Computed values

[HSE06@PBE] (100)-oriented ferroelectric orthorhombic zirconia surface, film thickness 5.3 Å: calculated band gap Eg = 5.63 eV; vs measured: bulk ZrO2 (phase not stated): band gap 5.7 eV (approximate)